Calculations on OOH/Ir(111) with 1.9 EtCp nm⁻² preadsorbed (1.61 nm² cell) with rev-vdW-DF2 (remark: an adsorbed state may be short-lived) yield a net Bader charge on the adsorbate of -0.50 e, a work function change on adsorption of 0.22 eV and a highest harmonic wavenumber of the adsorbate of 3085 cm-1.
Calculations on adsorbed N$_2$H$_4$ on Rh(111) with preadsorbed CO at 9.9 per nm² (1.01 nm² cell) with rev-vdW-DF2 yield a net Bader charge on the adsorbate of 0.45 e, a work function change on adsorption of -0.63 eV and a highest harmonic wavenumber of the adsorbate of 3347 cm-1.
Calculations on molybdenum acetylacetonate Mo(acac)3 on molybdenum (110) precovered with boron at 24.0 atoms/nm² (1.75 nm² cell, acac: acetylacetonate) with rev-vdW-DF2 (remark: the search may have missed a lower arrangement of the layer) yield a net Bader charge on the adsorbate of -0.92 e, a work function change on adsorption of -1.69 eV and a highest harmonic wavenumber of the adsorbate of 3122 cm-1.